Simulation summary

Q: What does HISS give for In on Al's site near the interface of Al2O3 on As-terminated In0.5Ga0.5As(001) (5.1 Å into the amorphous Al2O3 from interface 1, the upper As-terminated (001) face of In0.5Ga0.5As against Al2O3, at a site bonded to 5 O) (remark: one site in one model; one charge is only metastable; the glass itself may hold the carrier; includes a wider rearrangement of the stack; not converged with the cell's size; the same calculation in HSE06 missed its lab check)?
A: The E(0/-1) − EV, with EV of In0.5Ga0.5As is 1.53 eV and the E(0/-2) − EV, with EV of In0.5Ga0.5As is 1.02 eV.